Calculated properties

formula  symmetry  system  theory  average nearest-neighbor distance [angstrom]  mean bond length between the Pb site and its 6 nearest neighbours [angstrom]
Pb3Co2Mn  Cmmm, orthorhombic  keeping the MnCo2Sn3 lattice  r2SCAN meta-GGA  2.624  2.664